formula	space group	case	method	remark	result
ordered Si0.5Ge0.1Sn0.4	I-4m2, no. 119	B incorporated on the Si sublattice (site 3 of 3), sublattice concentration 1/15	DFT (r2SCAN)	-	lattice constant a 4.145 Å; lattice constant c 29.49 Å; mean distance from the doped site to its 4 nearest neighbours 2.253 Å; change in volume per atom -2.603 %
Cd2Mg2STe3	P1, no. 1	Bi incorporated on the Te sublattice (next to 3 Cd and 1 Mg), sublattice concentration 1/12	DFT (LDA)	doubtful: it includes the strain energy of another functional's geometry	substitution energy 2.05 eV
Cu5Ni	P-3m1, no. 164	-	DFT (LDA)	-	net moment 0.02 μB/atom
V7Cr	I4/mmm	-	vdW-DF-C09	-	density of states within about 0.2 eV of the Fermi level 1.603 states/eV per atom
TlCsF2	C2/m, no. 12	(001) face, 10.8-Å-thick slab	DFT-PBEsol	-	theoretical smallest direct gap 3.687 eV
double perovskite Cs2NaSbCl6	Fm-3m	neutral Sb vacancy, 40-atom cell	r2SCAN+D3(BJ)-ATM	-	net spin moment of the cell 1 μB; largest spin moment on one atom 0.199 μB
LaAuZnAs2	P3m1	Ga substituting for Zn, 1 in 9	DFT-PBEsol	-	substitution energy 0.47 eV
Ag3Pt	R-3m, no. 166	-	MACE-MPA-0 (machine-learned potential)	-	lowest optical phonon at the zone centre (negative if imaginary) 43.09 cm⁻¹